Calculated properties

Compound & System & Functional & Remark & E$_{f}$ at the most stable site (q = +1) [eV] & Most-stable-site formation energy (charge -1, only hydridic H counted at -1) [eV] & Formation energy of a hydroxyl with two nearby trapped electrons at the most stable site in charge state -1 [eV] \\
\hline
H_i in a melt-quenched a-InGaZnO$_{4}$ model, dT/dt = -3 K/ps during the quench & E$_{F}$ at CBM, ½H$_{2}$ as reference state, 168-atom structure no. 7 & HISS & a learned potential made the glass; not checked against measurements & -0.47 & 0.22 & -0.10 \\